Formula	Space group	Case	Functional	Remark	Result
rhombohedral lanthanum aluminate	#167	zinc interstitial (Znᵢ)	r2SCAN with HSE06 band edges	a lower state may be missing; r2SCAN misplaces the host's 4f levels; a charge may not be stable; the host's gap may be too narrow	donor level (0/+) above E_v 4.79 eV; donor ionization energy (0/+) 0.53 eV; acceptor ionization energy (−/0) 4.96 eV; acceptor level (−/0) below E_c 0.36 eV
monoclinic HfO2	P21/c	interstitial Fe, net spin 4 μB at charge +2 and 3 μB at charge +1	DD-r2SCAN	-	double donor level (+/2+) above E_v 4.09 eV; double donor level (+/2+) below E_c 2.49 eV
rhombohedral BaTiO3	R3m	As on O's site	r2SCAN with HSE06 band edges	an unsure finite-size correction; the host's gap is unsure; this method missed its lab check	transition level (5+/7+) above E_v 0.99 eV; transition level (5+/7+) below E_c 2.97 eV
zinc blende gallium arsenide	-	substitutional bismuth impurity at the gallium site (BiGa), net magnetization 1 μB (q = +1), 0 μB (q = 0)	HISS	this method missed its lab check	donor level (0/+) above E_v 0.97 eV; donor ionization energy (0/+) 0.74 eV
silicon-I	-	sodium interstitial complexed with substitutional gold (Naᵢ–Au_Si), net magnetization 1 μB (q = +1), 0 μB (q = 0)	DD-r2SCAN	the spin is unsure	donor level (0/+) above E_v 0.30 eV; donor ionization energy (0/+) 0.85 eV
α-alumina	-	substitutional germanium impurity at the aluminum site complexed with a substitutional germanium impurity at the aluminum site (GeAl–GeAl), most stable geometry for each charge state	DD-r2SCAN	the pair may not be bound; its two charges lie on unlike sites or axes; not checked against measurements	transition level (0/2+) above E_v 6.51 eV; d(E_T − E_V)/dp, +2/0 level 28 meV/GPa; pressure coefficient of E_C − ε(+2/0) 22 meV/GPa
alpha-quartz SiO2	P3221	Al on Si's site next to Sn on Si's site, net spin 2 μB at charge +1 and 1 μB at charge 0, in a metastable form at charge 0	HISS	this method missed its lab check	donor level (0/+) above E_v 0.75 eV; donor ionization energy (0/+) 8.22 eV
BN	F-43m	N on B's site, net spin 1 μB at charge -1 and 0 μB at charge -2, in a metastable form at charge -1	DFT-HSE06	-	double acceptor level (2−/−) above E_v 4.70 eV; double acceptor level (2−/−) below E_c 1.09 eV
zinc-blende GaP	F-43m	Rh on Ga's site	r2SCAN with HSE06 band edges	less sure for a partly filled d or f shell; a charge may not be stable	double donor level (+/2+) above E_v 0.07 eV; double donor level (+/2+) below E_c 2.19 eV
wurtzite aluminum nitride	-	substitutional tungsten impurity at the aluminum site (WAl), net magnetization 4 μB (q = -1), 5 μB (q = -2)	DFT-HSE06	-	double acceptor level (2−/−) above E_v 5.19 eV; double acceptor level (2−/−) below E_c 0.41 eV
Ga₇AlAs₈	#216	substitutional copper impurity at the aluminum site (CuAl), chemically ordered alloy	r2SCAN with HSE06 band edges	spin-orbit coupling matters here, and is left out; less sure for a partly filled d or f shell; this method missed its lab check	double acceptor level (2−/−) above E_v 0.60 eV; double acceptor level (2−/−) below E_c 0.88 eV
MgO	Fm-3m	vacancy of Mg, net spin 3 μB at charge +1 and 2 μB at charge 0	DFT-r2SCAN	one charge would lose its carrier to a band; depends on the cell's size; this method missed its lab check	donor level (0/+) above E_v -0.08 eV; donor ionization energy (0/+) 5.78 eV